DFT results

gaseous CrO2(OH)(OtBu), name: (tert-butoxo)(hydroxo)dioxochromium by ωB97X-D3(BJ) -> distance from the Cr centre to the nearest ligand O atom 1.544 Å, longest center-to-ligand Cr–O distance 1.757 Å, θ_min(O–Cr–O) 108 deg, widest O–Cr–O angle 111 deg